First-principles data

RbTlCaCl$_{4}$ [I4mm] | r²SCAN+rVV10 | m$_{h}$* (ab plane): 2.5 m₀ | effective mass of holes in the c direction: 12 m₀
CsPO$_{3}$ [Pnma] | r2SCAN | hole effective mass along [010]: 5.8 m₀ | effective mass of holes in the c direction: 9.3 m₀ | hole effective mass along the a axis: 9.5 m₀
BaTaSbO$_{6}$ [P$\bar{3}$1c] | r2SCAN | elastic constant C$_{11}$: 215 GPa | elastic constant C$_{12}$: 110 GPa | elastic constant C$_{13}$: 50.6 GPa | elastic constant C$_{33}$: 96.9 GPa | elastic constant C$_{44}$: 32.6 GPa | elastic constant C$_{15}$: 15.8 GPa
V$_{2}$Mn$_{4}$Zn$_{3}$C$_{3}$ [C2/c] | r2SCAN | minimum vanadium–carbon bond distance d$_{min}$: 1.96 Å | minimum manganese–carbon bond distance d$_{min}$: 2.00 Å | minimum manganese–zinc bond distance d$_{min}$: 2.66 Å
Ba2PdZn4Ge3 [P-4m2] | r2SCAN | Ba 5p orbital occupancy per atom: 6.0 | Ba 5p-band center vs. E$_{F}$ (occupied states): -13.49 eV | Pd 4d orbital occupancy per atom: 9.6 | Pd 4d-band center vs. E$_{F}$ (occupied states): -2.80 eV | Zn 3d orbital occupancy per atom: 10 | Zn 3d-band center vs. E$_{F}$ (occupied states): -7.45 eV
KTlB$_{2}$Br$_{8}$ [R$\bar{3}$] | r²SCAN+rVV10 | in-plane (ab) electron effective mass: 1.7 m₀ | m$_{e}$* along c: 6.6 m₀
B19 VPt | r2SCAN | average spin moment per V atom including induced moments: 1.44 Bohr magnetons
ScHfCu$_{6}$ [Pmm2] | r2SCAN | magnitude of the Hf quadrupole coupling constant: 803 MHz | highest Hf NQR frequency: 166 MHz
AuCr$_{2}$S$_{4}$ [Fd$\bar{3}$m] | r2SCAN (remark: metallic, and in good metals electrons carry most of the heat) | K/G: 3.87 | longitudinal elastic wave velocity (v$_{l}$): 4.83 km s⁻¹ | sound velocity v$_{T}$ (shear mode): 2.12 km s⁻¹ | average elastic wave velocity v$_{m}$: 2.39 km s⁻¹ | Debye temp.: 270 K | minimum lattice thermal conductivity: 0.72 W/(m K)
Zr$_{6}$AuSb$_{2}$ [P$\bar{6}$2m] | r2SCAN | incompressibility: 122 GPa
pyrite-type PdN$_{2}$ [Pa$\bar{3}$] | r2SCAN | interband contribution to ε$_{2}$ at 3 eV: 18 | interband contribution to ε$_{2}$ at 5 eV: 2.3
CaRh$_{4}$P$_{2}$ [P4$_{2}$/mnm] | r2SCAN | unscreened intraband plasma energy: 4.20 eV | smallest eigenvalue of the unscreened plasma frequency tensor: 3.22 eV | lowest bulk plasmon energy: 17.69 eV | −Re(ε)/Im(ε) at a wavelength of 633 nm: 0.15 | solar absorptance of an opaque sample: 38 % | visible light transmission (VLT) through a 10 nm film: 18 %
PdGeTe4 [P2/m] | r²SCAN+rVV10 | mean atoms-in-molecules (AIM) basin volume for Pd: 18.4 Å³ | mean atoms-in-molecules (AIM) basin volume for Ge: 18.5 Å³ | mean atoms-in-molecules (AIM) basin volume for Te: 29.1 Å³
La$_{3}$Ir$_{7}$Cu$_{2}$ [R$\bar{3}$m] | r2SCAN | mean atoms-in-molecules (AIM) basin volume for La: 18.9 Å³ | mean atoms-in-molecules (AIM) basin volume for Ir: 19.2 Å³ | mean atoms-in-molecules (AIM) basin volume for Cu: 11.9 Å³
Ta4AuGaC2 [P-6m2] | r2SCAN | position of the reflectivity dip: 420 nm | dip reflectivity R$_{dip}$: 44 %
CsNa$_{2}$Cl$_{3}$·2H$_{2}$O [C2/c] | r2SCAN | elastic constant C$_{46}$: -1.2 GPa